| Formula | Space group | Case | Method | Calculated band gap [eV] |
|---|---|---|---|---|
| InGa2Sb3 | Cmc21 | (110) surface, 8.6 Å film | r²SCAN | 1.2 |